Computed values

## reactant complex of the gas-phase ligand exchange Hf(N(CH3)2)4 + Al(CH3)3 → Hf(N(CH3)2)3(CH3) + Al(N(CH3)2)(CH3)2, S = 0
ωB97X-D3(BJ) results
r_Hf–N (bond cleaved in the reaction): 2.31 angstrom
MBO of the Hf–N bond that breaks in the reaction: 0.51
r_Al–C (bond cleaved in the reaction): 2.03 angstrom
MBO of the Al–C bond that breaks in the reaction: 0.93
Hf–C separation for the bond created by the reaction: 2.76 angstrom
hafnium-carbon bond order from Mayer analysis for the bond that the reaction forms: 0.23

## protolytic ligand exchange Hf(N(CH₃)₂)4 + H₂O₂ → Hf(N(CH₃)₂)3(OOH) + HN(CH₃)₂ in the gas phase
ωB97X-D3(BJ) results
first reactant's reacting Hf–N bond length: 2.05 angstrom
Mayer bond index for the Hf-N bond that reacts in the first reactant: 1.04
Hf partial charge in the first reactant (Hirshfeld scheme): 0.70 e
length of the hydrogen–oxygen bond that reacts in the second reactant: 0.97 angstrom
H-O Mayer BO (reacting bond, reactant 2): 0.98